When LuBi3O6 (R-3) is calculated with r2SCAN, the E_form is -1.86 eV per atom.
We ran r²SCAN+rVV10 on La2BiO2 (Cmce) and found that its E_form is -2.98 eV per atom.